{"compound": "zinc-blende GeSi", "space_group": "F-43m, No. 216", "system": "strontium substituting for silicon", "method": "HSE06", "r_min(Sr–Ge), charge state q = -2 [angstrom]": 2.81, "strontium displacement from the lattice site in the -2 charge state [angstrom]": 1.19}